First-principles data

When Cd2SbAs3 [C2] (start: r²SCAN, carriers: holes) is calculated with G0W0@r2SCAN, the hole mass by G0W0, in the lightest direction is 0.18 mₑ, the hole mass by G0W0, in the heaviest direction is 0.67 mₑ, the assured density-of-states mass of the holes by G0W0 is 0.28 mₑ, the complexity factor of the holes by G0W0 is 1.1 and the assured complexity factor of the holes by G0W0 is 1.1.